First-principles data

1. Ge2SiP3, two-dimensional structure, biaxial strain ε∥ = +1.5%: PBE+D3(BJ) ionisation energy 5.7 eV
2. WMoSeS2Te, two-dimensional structure, uniaxial ε = +1.6% along the shortest lattice translation: DFT-PBEsol (remark: doubtful) ionisation energy 5.9 eV
3. GeWTe3, two-dimensional structure, with the lattice vectors of GeCrTe3: HSEsol (remark: doubtful: the step to a band edge, which was taken from another method's bands, may not hold here) ionisation energy 4.6 eV
4. KBiCl4, two-dimensional structure: DFT-PBEsol ionisation energy 7.4 eV
5. SnS2, two-dimensional structure, biaxial strain ε∥ = +2%: DFT-PBEsol ionisation energy 6.9 eV
6. Hf3Se5Te, sheet, -1.2% biaxial strain in its plane: DFT-PBE ionisation energy 4.9 eV
7. HgZnI4, two-dimensional structure: LAK ionisation energy 6.2 eV
8. CdI2, two-dimensional structure: DFT (r2SCAN) ionisation energy 6.7 eV
9. GeTe, sheet, -1% biaxial strain in its plane: HSE06@PBE ionisation energy 4.2 eV
10. GeSe, two-dimensional structure, biaxial strain ε∥ = -1.5%: DFT (r2SCAN) ionisation energy 4.4 eV
11. AlGa5Se6, sheet, +1.5% biaxial strain in its plane: DFT-PBEsol (remark: doubtful) ionisation energy 5.7 eV
12. V2MoReSeS7, two-dimensional structure: DFT-PBE (remark: doubtful) ionisation energy 5.5 eV
13. SnSSe, two-dimensional structure: RPBE (remark: doubtful) ionisation energy 6.1 eV
14. BiSb3Se6, sheet: DFT-PBE ionisation energy 5.6 eV
15. ZrTiSnSe6, sheet, +2.4% biaxial strain in its plane: DFT (r2SCAN) ionisation energy 6.2 eV
16. SnGeSeTe, two-dimensional structure, -1.6% in-plane uniaxial strain perpendicular to the shortest lattice vector: HSE06@PBE (remark: doubtful) ionisation energy 4.0 eV